{"compound": "SiO₂ (amorphous, OH coverage 4.1 nm⁻²)", "system": "reaction O-H* + Si2Cl6 → O-SiCl3* + SiHCl3 (first ligand exchange; SiCl3 = trichlorosilyl), 1.45 nm² cell", "method": "r²SCAN+rVV10", "remark": "this method missed its lab check on barriers; a lower path may exist; one patch of a glass that a learned potential made", "activation barrier (from the adsorbed state) [eV]": 1.64, "transition-state energy (relative to the separated reactants) [eV]": 0.92, "reverse barrier (from the adsorbed products) [eV]": 2.97, "overall barrier (largest rise from any state to a later one, desorption included) [eV]": 1.64}
{"compound": "indium gallium zinc oxide", "space_group": "No. 160", "system": "Mn_Zn defect, ordered model, charge +3, 2 unpaired electrons", "method": "GGA-PBEsol", "remark": "its small supercell probably lowers the symmetry", "distance from Mn to O (the 5th nearest O) [Å]": 2.21, "stretching force constant between Mn and O (the 5th nearest O) [eV/Å²]": -1.8}
{"compound": "hydroxylated m-HfO₂(1̄11) with 2.3 terminal and 2.3 bridging OH groups per nm²", "system": "reaction O-Ta(NtBu)(NEt2)2* + H2O → O-Ta(NtBu)(NEt2)(OH)* + HNEt2 (co-reactant's ligand exchange; following O-H* + Ta(NtBu)(NEt2)3 → O-Ta(NtBu)(NEt2)2* + HNEt2; the grafted Ta is bonded to two O of the surface), 1.31 nm² cell", "method": "r²SCAN+rVV10", "Bader charge of the reacting Hf atom at the transition state [e]": 2.73, "Bader charge of the reacting Ta atom at the transition state [e]": 2.68, "Bader charge of the reacting N atom at the transition state [e]": -1.25, "Bader charge of the reacting O atom at the transition state [e]": -1.26, "Bader charge of the reacting H atom at the transition state [e]": 0.58}
{"compound": "ruthenium metal", "space_group": "No. 194", "system": "tungsten atoms randomly occupying ruthenium lattice sites, 6.2 per 100 lattice sites, atoms at rest, averaged over directions", "method": "PBEsol + Kubo-Greenwood", "residual resistivity [μΩ cm]": 9.4, "residual resistivity per defect concentration [μΩ cm per % of sites]": 1.5}
{"compound": "diamond cubic silicon", "system": "Oᵢ–Au_Si, net spin 0 μB at charge +1 and 1 μB at charge 0", "method": "HISS + one-dimensional multiphonon theory with HSE06 coupling", "remark": "from an extrapolated curve; such values missed their lab check badly, and real capture can be far faster", "direct multiphonon capture cross-section at 300 K (hole capture at charge 0) [cm²]": 4.1e-16}
{"compound": "reaction AlH2(acac)* → AlH2* + acac* on Al/Cu-terminated θ-CuAl2(101)", "system": "acac: acetylacetonate", "method": "rev-vdW-DF2", "remark": "DFT didn't follow the whole path", "Al-O distance in the transition state (breaking bond) [Å]": 1.95, "magnitude of the transition state's imaginary frequency (rigid slab) [cm-1]": 121, "net Bader charge on the adsorbate in the transition state [e]": -0.74, "zero-point correction to the forward barrier [eV]": -0.04}
{"compound": "gallium(III) phosphide", "space_group": "No. 216", "system": "in shear on (111) along [-1-12], other stresses relaxed", "method": "GGA-PBEsol", "true shear stress (at 1.4% shear strain) [GPa]": 0.63, "true shear stress (at 3.5% shear strain) [GPa]": 1.61, "true shear stress (at 7% shear strain) [GPa]": 3.33, "true shear stress (at 10.5% shear strain) [GPa]": 5.16, "true shear stress (at 14% shear strain) [GPa]": 7.04, "true shear stress (at 17.5% shear strain) [GPa]": 8.86}
{"compound": "MgZnO₂ (magnesium zinc oxide)", "space_group": "No. 26", "system": "Pb_Mg defect, an ordered alloy", "method": "r²SCAN with HSE06 band edges", "zero phonon line (hole capture at charge 0) [eV]": 1.97, "relaxation energy (hole capture at charge 0) [eV]": 0.89, "classical barrier to nonradiative capture (hole capture at charge 0) [eV]": 0.33}